Simulation summary

Crystal & Space group & System & Method & Remark & Highest zone-center phonon frequency [cm⁻¹] \\
\hline
tetragonal BiAgF$_{4}$ & P4/mmm & - & SevenNet-l3i5 (machine-learned potential) & without LO-TO splitting & 335 \\
tetragonal Pt$_{5}$Mn & P4/mmm & - & MACE-MPA-0 (machine-learned potential) & not the ground state; without LO-TO splitting & 235 \\
rhombohedral Al$_{3}$In$_{2}$P$_{4}$Sb & R3m & (11-20)-plane biaxial strain: -1% & PET-OMat-S (machine-learned potential) & without LO-TO splitting & 433 \\
Y2ZnIn & P4/mmm & -1.2% uniaxial strain along [001] & MACE-MPA-0 (machine-learned potential) & without LO-TO splitting & 140 \\